DFT results

We ran r²SCAN-D4/SMD//B3LYP-D4 on the aqueous cleavage of the Sc-O bond of Sc(OH)2(H2O)-OSc(OH)2(H2O) (a cluster model of Sc2O3) by acid hydrolysis with H3O⁺ (3 further explicit waters, etchant at 1 mol/L, hydrolysis) (remark: this method missed its lab check; includes the metal's uptake of water; the metal may hold too few waters; forms with a further bridge, which can be much lower, were left out) and found that its free energy of the pre-reaction complex with respect to the isolated reactants at 25 °C is -111.3 kJ mol⁻¹, its Gibbs energy of the activated complex for scandium–oxygen bond rupture minus that of the isolated reactants at 25 °C is -57.7 kJ mol⁻¹ and its ΔGPC relative to isolated reactants (T = 25 °C) is -65.1 kJ mol⁻¹.
When Al silicate Al-O scission by HF with H3O⁺ (aqueous, cluster model Al(OH)2(H2O)-OSi(OH)3) (explicit solvation by 3 extra waters, 1 molar etchant in preassociated form, bond from metal to entering group formed first) is calculated with LC-ωPBE-D3(BJ)/SMD//B3LYP-D4 (remark: this method missed its lab check; includes the metal's uptake of water; the metal may hold too few waters; forms with a further bridge, which can be much lower, were left out), the free energy of the pre-reaction complex with respect to the isolated reactants at 25 °C is -38.1 kJ mol⁻¹, the first transition-state free energy with respect to infinitely separated reactants (aluminum–fluorine bond formation and hydrogen transfer, 25 °C) is -6.8 kJ mol⁻¹, the ΔG of the first intermediate (bond unbroken, new non-aqua ligand on the metal) vs. separated reactants at 25 °C is -92.6 kJ mol⁻¹, the TS2 free energy vs. free reactants (2 H transfers, 25 °C) is -55.2 kJ mol⁻¹, the Gibbs free energy change at 25 °C from the separated reactants to the second intermediate, with the bond intact and a new non-water ligand on the metal center is -61.2 kJ mol⁻¹ and the ΔG(separated reactants → Al-O cleavage TS3) at 25 °C is -16.6 kJ mol⁻¹.
We ran PBE0-D3(BJ)/SMD//B3LYP-D4 on the wet-etch step in which NH3 in water breaks the Mo-O bond of the MoO3 cluster model MoO2(OH)-OMoO2OH (3 additional explicit water molecules, 1 M etchant, pathway in which the metal first binds the incoming group) (remark: this method missed its lab check; includes the metal's uptake of water; the metal may hold too few waters; forms with a further bridge, which can be much lower, were left out) and found that its free energy of the pre-reaction complex with respect to the isolated reactants at 25 °C is -69.2 kJ mol⁻¹, its first transition-state free energy with respect to infinitely separated reactants (molybdenum–nitrogen bond formation and hydrogen transfer, 25 °C) is 6.7 kJ mol⁻¹, its ΔG(separated reactants → intermediate) at 25 °C, with the bond still intact and a new ligand other than water on the metal is -27.5 kJ mol⁻¹ and its ΔGPC relative to isolated reactants (T = 25 °C) is -1.2 kJ mol⁻¹.
When H2O2 oxidation of the Si–H bond of the Si model cluster SiH(SiH3)2–H in water (3 more waters included explicitly, 1 mol dm⁻³ etchant, oxidation proceeds stepwise) is calculated with PBE0-D3(BJ)/SMD//B3LYP-D4 (remark: this method missed its lab check), the free energy of the pre-reaction complex with respect to the isolated reactants at 25 °C is 30.1 kJ mol⁻¹, the relative Gibbs energy of the intermediate adduct (25 °C, separated reactants taken as zero) is 103.6 kJ mol⁻¹, the Gibbs energy at 25 °C of the 2nd TS (forming bond H–O, breaking bonds Si–H and O–O) minus that of the separated reactants is 132.1 kJ mol⁻¹ and the ΔGPC relative to isolated reactants (T = 25 °C) is -382.8 kJ mol⁻¹.
When the aqueous cleavage of the Si-O bond of Si(CH3)(OH)2-OH (a cluster model of a low-k organosilicate) by HF2⁻ (3 further explicit waters, etchant at 1 mol/L, associative path) is calculated with ωB97M-V/C-PCM//B3LYP-D4 (remark: this method missed its lab check), the free energy of the pre-reaction complex with respect to the isolated reactants at 25 °C is 7.5 kJ mol⁻¹, the first transition-state free energy with respect to infinitely separated reactants (silicon–fluorine bond formation and hydrogen transfer, 25 °C) is 66.9 kJ mol⁻¹, the ΔG for forming the first intermediate, an adduct, from the separate reactants at 25 °C is 37.8 kJ mol⁻¹, the TS2 free energy vs. free reactants (2 H transfers, 25 °C) is 53.8 kJ mol⁻¹, the Gibbs energy ΔG of the 2nd intermediate (addition complex) relative to the infinitely separated reactants at 25 °C is 41.7 kJ mol⁻¹ and the free energy of adduct intermediate IM3 with respect to the isolated reactants at 25 °C is 38.9 kJ mol⁻¹.
We ran r²SCAN-D4/SMD//B3LYP-D4 on the aqueous cleavage of the Ge-O bond of GeH2(GeH3)-OH (a cluster model of germanium) by F⁻ (3 extra explicit H2O, [etchant] = 1 M, associative pathway) (remark: this method missed its lab check) and found that its free energy of the pre-reaction complex with respect to the isolated reactants at 25 °C is 23.0 kJ mol⁻¹, its relative Gibbs energy of the intermediate adduct (25 °C, separated reactants taken as zero) is 43.3 kJ mol⁻¹ and its ΔGPC relative to isolated reactants (T = 25 °C) is 34.1 kJ mol⁻¹.
When the aqueous cleavage of the B-O bond of [BF3-OH]⁻ by HF with H3O⁺ (3 extra explicit H2O, [preassociated etchant] = 1 M, direct route, no adduct) is calculated with LC-ωPBE-D3(BJ)/SMD//B3LYP-D4 (remark: this method missed its lab check), the free energy of the pre-reaction complex with respect to the isolated reactants at 25 °C is 7.8 kJ mol⁻¹, the free-energy barrier from the separated reactants for B–F bond formation and B–O bond cleavage with hydrogen transfer at 25 °C is 94.0 kJ mol⁻¹ and the ΔGPC relative to isolated reactants (T = 25 °C) is -14.2 kJ mol⁻¹.
When OH⁻-mediated Ga–N bond breaking in aqueous [Ga(OH)3–NH2]⁻ (cluster model for GaN under alkaline conditions) (hydrolytic pathway, 1 M etchant, 3 added explicit waters) is calculated with r²SCAN-D4/SMD//B3LYP-D4 (remark: this method missed its lab check; continuum solvation is poor at so high a charge; includes the metal's uptake of water; the metal may hold too few waters), the free energy of the pre-reaction complex with respect to the isolated reactants at 25 °C is -1.2 kJ mol⁻¹, the Gibbs energy of the activated complex for gallium–nitrogen bond rupture minus that of the isolated reactants at 25 °C is 7.9 kJ mol⁻¹ and the ΔGPC relative to isolated reactants (T = 25 °C) is -10.8 kJ mol⁻¹.
When the aqueous cleavage of the Si-Si bond of SiH2(SiH3)-SiH3 (a cluster model of silicon) by HF (3 further explicit waters, etchant at 1 mol/L, direct path with no adduct) is calculated with DLPNO-CCSD(T)/CBS//B3LYP-D4 plus ωB97M-V/SMD solvation (remark: this method missed its lab check), the free energy of the pre-reaction complex with respect to the isolated reactants at 25 °C is 31.0 kJ mol⁻¹, the Gibbs energy of activation Δ‡G at 25 °C referenced to the separated reactants (Si–F bond making, Si–Si bond breaking, 3 hydrogen transfers) is 117.9 kJ mol⁻¹ and the ΔGPC relative to isolated reactants (T = 25 °C) is -41.9 kJ mol⁻¹.
When the aqueous cleavage of the Si-N bond of Si(OH)3-N(SiH3)2 (a cluster model of silicon nitride) by HO2⁻ (keeping its O-O bond) (3 further explicit waters, etchant at 1 mol/L, associative path) is calculated with r²SCAN-D4/SMD//B3LYP-D4 (remark: this method missed its lab check), the free energy of the pre-reaction complex with respect to the isolated reactants at 25 °C is -22.7 kJ mol⁻¹, the ΔG of TS1 for Si-O bond formation at 25 °C with respect to the separate reactants is 21.3 kJ mol⁻¹, the ΔG for forming the first intermediate, an adduct, from the separate reactants at 25 °C is 9.1 kJ mol⁻¹, the Gibbs energy ΔG of the 2nd intermediate (addition complex) relative to the infinitely separated reactants at 25 °C is 45.4 kJ mol⁻¹ and the ΔGPC relative to isolated reactants (T = 25 °C) is -32.0 kJ mol⁻¹.
When the oxidation of the Si–Ge bond in the SiGe cluster model Si(GeH3)(OH)2-GeH3 by Cl2 in aqueous solution (extra explicit H2O: 3, etchant: 1 mol/L, mechanism: one-step oxidation) is calculated with ωB97M-V/C-PCM//B3LYP-D4 (remark: this method missed its lab check), the free energy of the pre-reaction complex with respect to the isolated reactants at 25 °C is 18.9 kJ mol⁻¹, the G(TS) − G(separated reactants) at 25 °C for forming Si-Cl and Ge-Cl while breaking Si-Ge and Cl-Cl is 85.6 kJ mol⁻¹ and the ΔGPC relative to isolated reactants (T = 25 °C) is -355.7 kJ mol⁻¹.
We ran ωB97M-V/C-PCM//B3LYP-D4 on OH⁻-mediated Si–O bond scission in the SiO2 model cluster Si(OH)2F-OSiH3 in water (2 extra explicit H2O, [etchant] = 1 M, associative pathway) (remark: this method missed its lab check) and found that its free energy of the pre-reaction complex with respect to the isolated reactants at 25 °C is -44.5 kJ mol⁻¹, its ΔG of TS1 for Si-O bond formation at 25 °C with respect to the separate reactants is 6.3 kJ mol⁻¹, its relative Gibbs energy of the intermediate adduct (25 °C, separated reactants taken as zero) is -48.5 kJ mol⁻¹, its ΔG of TS2 vs. separated reactants (Si–O cleavage, 25 °C) is -15.1 kJ mol⁻¹ and its ΔGPC relative to isolated reactants (T = 25 °C) is -44.0 kJ mol⁻¹.
We ran LC-ωPBE-D3(BJ)/SMD//B3LYP-D4 on the aqueous cleavage of the Si-O bond of Si(OH)3-OH by HF with HCl (1 M pre-complexed etchant, +3 explicit H2O, associative route) (remark: this method missed its lab check) and found that its free energy of the pre-reaction complex with respect to the isolated reactants at 25 °C is 12.9 kJ mol⁻¹, its first transition-state free energy with respect to infinitely separated reactants (silicon–fluorine bond formation and hydrogen transfer, 25 °C) is 61.0 kJ mol⁻¹, its ΔG for forming the first intermediate, an adduct, from the separate reactants at 25 °C is 35.1 kJ mol⁻¹, its TS2 free energy vs. free reactants (2 H transfers, 25 °C) is 42.4 kJ mol⁻¹, its Gibbs energy ΔG of the 2nd intermediate (addition complex) relative to the infinitely separated reactants at 25 °C is 20.6 kJ mol⁻¹ and its free energy of adduct intermediate IM3 with respect to the isolated reactants at 25 °C is 18.8 kJ mol⁻¹.
We ran PBE0-D3(BJ)/SMD//B3LYP-D4 on Si–O bond cleavage in Si(NHSiH3)2(OH)-OSiH3 (silicon oxynitride cluster model) by H2O in aqueous solution (microsolvated by 3 additional waters, in pure water, associative channel) (remark: this method missed its lab check) and found that its free energy of the pre-reaction complex with respect to the isolated reactants at 25 °C is 12.0 kJ mol⁻¹, its relative Gibbs energy of the intermediate adduct (25 °C, separated reactants taken as zero) is 79.8 kJ mol⁻¹ and its ΔGPC relative to isolated reactants (T = 25 °C) is 24.2 kJ mol⁻¹.
When the aqueous cleavage of the Si-N bond of Si(NHSiH3)(NH2)2-NH2 (a cluster model of silicon nitride) by F⁻ (3 further explicit waters, etchant at 1 mol/L, associative path) is calculated with LC-ωPBE-D3(BJ)/SMD//B3LYP-D4 (remark: this method missed its lab check), the free energy of the pre-reaction complex with respect to the isolated reactants at 25 °C is 27.7 kJ mol⁻¹, the ΔG of TS1 for Si-F bond formation at 25 °C with respect to the separate reactants is 75.7 kJ mol⁻¹, the ΔG for forming the first intermediate, an adduct, from the separate reactants at 25 °C is 48.6 kJ mol⁻¹, the Gibbs free energy of the second transition state (H transfer) relative to the separated reactants at 25 °C is 50.9 kJ mol⁻¹, the Gibbs energy ΔG of the 2nd intermediate (addition complex) relative to the infinitely separated reactants at 25 °C is 40.7 kJ mol⁻¹ and the ΔG(separated reactants → Si-N cleavage TS3) at 25 °C is 65.4 kJ mol⁻¹.
We ran LC-ωPBE-D3(BJ)/SMD//B3LYP-D4 on the Sn–O bond-breaking reaction between OH⁻ and Sn(OH)3-OSi(OH)3 (tin silicate in the cluster approximation) under aqueous conditions (hydrolytic pathway, 1 M etchant, 3 added explicit waters) (remark: this method missed its lab check; includes the metal's uptake of water; the metal may hold too few waters; forms with a further bridge, which can be much lower, were left out) and found that its free energy of the pre-reaction complex with respect to the isolated reactants at 25 °C is -92.8 kJ mol⁻¹ and its ΔGPC relative to isolated reactants (T = 25 °C) is -75.1 kJ mol⁻¹.